First-principles data

A (10-10)-oriented surface of Mg<sub>2</sub>Pd<sub>3</sub>Sn [P-3m1] (d<sub>slab</sub> = 11.7 Å) was studied in HSE06 hybrid DFT, where its calculated band gap equals 0.00 eV.
A (110)-oriented surface of Pd<sub>3</sub>In<sub>2</sub>Sb [Cmcm] (d<sub>slab</sub> = 12.2 Å) was studied in HSE06 hybrid DFT, where its calculated band gap equals 0.00 eV.
Y<sub>2</sub>Pt<sub>3</sub>ZnCd<sub>2</sub> [Cm] was studied in r2SCAN meta-GGA, where its calculated band gap equals 0.00 eV.
The (010) surface of Hf2CoSn [P21/m] (7.2 Å film) was studied in HSE06 hybrid DFT, where its calculated band gap equals 0.00 eV.
Within HSE06 hybrid DFT, LaIrIn<sub>2</sub> [Cmcm] is found to have a calculated band gap of 0.00 eV.
A (001) slab of MoNi<sub>2</sub> (approx. thickness 11 Å, Co instead of the outermost Ni) was studied in r2SCAN meta-GGA, where its calculated band gap equals 0.00 eV.
Within HSE06 hybrid DFT, the (010) surface of orthorhombic MnNiGe [Pnma] (3.6 Å film) is found to have a calculated band gap of 0.00 eV.
Within HSE06 hybrid DFT, Ra2ZrO4 [I4/mmm] is found to have a calculated band gap of 4.53 eV.
Within HSE06 hybrid DFT, LaCu<sub>2</sub>GaGe [P4/nmm] is found to have a calculated band gap of 0.00 eV.
BaSiGe [P2/c] was studied in HSE06 hybrid DFT, where its calculated band gap equals 0.00 eV.
Within HISS, the (110) surface of Au3Sn2Bi2 [C2/m] (12.1 Å film) is found to have a calculated band gap of 0.00 eV.
A (11-20)-oriented surface of LaAuSi [P-6m2] (d<sub>slab</sub> = 10.8 Å) was studied in DFT (PBEsol), where its calculated band gap equals 0.00 eV.